According to EAM (force field), Ti3MoPt [Cmcm] (remark: without LO-TO splitting) has a highest optical phonon frequency at Γ of 284 cm⁻¹. According to PET-OMat-S (machine-learned potential), NbW₂Mo₄ [Fmmm] (remark: without LO-TO splitting) has a highest optical phonon frequency at Γ of 246 cm⁻¹. According to GGA-PBEsol, Fe₄Co₄Ni₅ [I4/m] (remark: without LO-TO splitting) has a highest optical phonon frequency at Γ of 283 cm⁻¹. At the MACE-MPA-0 (machine-learned potential) level, CaRh₂GaSi [P4/nmm] (remark: without LO-TO splitting) shows a highest optical phonon frequency at Γ of 361 cm⁻¹.